First-principles data

At the DFT (r2SCAN) level, BaBiHfKO6 (F-43m) shows a total magnetic moment per atom of 0.00 μB per atom.
According to r²SCAN+rVV10, AgAlMgS3 (Cc) has a total magnetic moment per atom of 0.00 μB per atom.
According to DFT (r2SCAN), Ge3Na2P3 (C2/m) has a total magnetic moment per atom of 0.00 μB per atom.
At the DFT (r2SCAN) level, AgO5SbSi (Pnna) shows a total magnetic moment per atom of 0.00 μB per atom.
According to r²SCAN+rVV10, I-copper tungsten sulfide (I-42m) has a total magnetic moment per atom of 0.00 μB per atom.
According to DFT (r2SCAN), CdHf (P-3m1) has a total magnetic moment per atom of 0.00 μB per atom.
According to DFT (r2SCAN), PdSi2 (Fm-3m) has a total magnetic moment per atom of 0.00 μB per atom.
At the DFT (r2SCAN) level, B4HfO8 (C2/c) shows a total magnetic moment per atom of 0.00 μB per atom.
At the DFT (r2SCAN) level, AgS14Ta7 (P6_3/m) shows a total magnetic moment per atom of 0.00 μB per atom.
According to r²SCAN+rVV10, 2H-niobium ditelluride (remark: the magnetic order is undecided) has a total magnetic moment per atom of 0.00 μB per atom.
At the LAK level, Al2Be8Mg7P32Si15 (P-4) shows a total magnetic moment per atom of 0.00 μB per atom.
At the DFT (r2SCAN) level, GaPt5Ti (P4/mmm) shows a total magnetic moment per atom of 0.00 μB per atom.